Simulation summary

Within HSE06 hybrid DFT, RbSnIO6 (#182) is found to have a calculated minimum direct energy gap of 4.34 eV and a calculated band gap with SOC of 4.19 eV. Within r²SCAN+rVV10, Nb5CuSn3 (#193) is found to have a mean atomic volume of 18.2 A^3/atom.